Computed values

| compound | symmetry | method | enthalpy of mixing ΔH_mix from the R-3m end members Zn2HgO3 and Mg2HgO3 [meV per atom] |
|---|---|---|---|
| MgZn3Hg2O6 | Pm | r2SCAN+D3(BJ)-ATM | -0.767 |